r2SCAN gives the W-Mo compound WMo2 [P-1, no. 2] (remark: without LO-TO splitting) a maximum zone-center phonon frequency (no LO-TO splitting) of 264 cm^-1.

PET-OMat-S+D3(BJ) (machine-learned potential) predicts that CuLi4NBrCl [Imm2, no. 44] (-0.5% (010) biaxial strain) has a mean atomic volume of 15.4 Å³/atom.

PBEsol gives Cu3Sn4 [C2/m] (+3.38% shear strain between [100] and [010]) a frequency of the lowest Γ-point optical mode (negative values denote imaginary frequencies) of 67.18 cm^-1.

r2SCAN predicts that Sc2Sr2Si2O [I4/mmm, no. 139] has a mean atomic volume of 22.5 Å³/atom.